low-density amorphous InGaZnO4 (5.53 g/cm³), O atom (bonded to 1 In, 1 Ga and 1 Zn; to 1 In, 1 Ga and 2 Zn without the defect; 3.99 Å from the defect) at interstitial H (charge +1; as a hydroxyl; nearest metals In at 2.6 Å, Ga at 2.6 Å, In at 3.0 Å, Ga at 3.0 Å and Zn at 3.5 Å)
functional: LAK on r²SCAN geometries
remark: such values missed their lab check; a learned potential made the glass; includes a lasting rearrangement of the glass
quadrupole coupling C_Q of ¹⁷O: 2.74 MHz